Formula & Space group & System & Method & Binding energy E$_b$ of the lowest-energy direct exciton [eV] & Lowest dipole-allowed exciton energy [eV] & RI at 589 nm (incl. excitons) \\
\hline
H$_3$Se$_2$ & No. 1 & at 2 GPa & HSE06+BSE & 0.990 & 2.899 & 2.548 \\